* HfO3 (Cmcm), -1% biaxial strain in the (010) plane: MS0 strong-absorption onset (α = 10 μm⁻¹) 6.557 eV, reflectance R at λ = 589 nm 11.56 %, refractive index n (λ = 589 nm) 2.030, k at 589 nm 0.000, refractive index n (λ = 193 nm) 2.629, k at 193 nm 0.115
* monoclinic indium niobate: HSE03 strong-absorption onset (α = 10 μm⁻¹) 4.947 eV, reflectance R at λ = 589 nm 13.97 %, refractive index n (λ = 589 nm) 2.193, k at 589 nm 0.000, refractive index n (λ = 193 nm) 2.363, k at 193 nm 1.442
* perovskite zinc metagermanate (Pnma): N12-SX strong-absorption onset (α = 10 μm⁻¹) 5.222 eV, reflectance R at λ = 589 nm 10.57 %, refractive index n (λ = 589 nm) 1.963, k at 589 nm 0.000, refractive index n (λ = 193 nm) 2.228, k at 193 nm 0.303
* lithium metathiogermanate (Imm2): DFT-r2SCAN strong-absorption onset (α = 10 μm⁻¹) 3.789 eV, reflectance R at λ = 589 nm 16.91 %, refractive index n (λ = 589 nm) 2.395, k at 589 nm 0.061, refractive index n (λ = 193 nm) 2.209, k at 193 nm 1.506